Computed values

TiGaB in P-6m2 | DFT (PBEsol) | lowest optical phonon frequency at Γ (imaginary shown as negative) 115.5 1/cm